Calculated properties

## SnTi2PbO6 (Amm2, No. 38)
MACE-MPA-0 (machine-learned potential) results
remark: doubtful: it relaxed to a cell whose proportions differ from the given one's by over 8%
E_form: -2.48 eV per atom

## InKH(11-20) surface (R-3m, No. 166), 7.6 Å thick film
DFT-PBEsol results
work function Φ: 2.67 eV

## Cd5Mg2S5Se2 (Cm, No. 8), Cl substituting for S (site 5 of 5), Cl doping level: 20%
DFT-HSE06 results
computed largest eigenvalue gap in the neighborhood of the Fermi level: 1.478 eV
computed gap between the highest occupied and lowest unoccupied levels: 0.000 eV

## TaNb2W4Mo (Pmmm), neutral Ta vacancy, 32-atom cell
DFT-HSE06 results
density of electronic states g(E) within roughly 0.4 eV on either side of the Fermi level: 0.502 states/eV per atom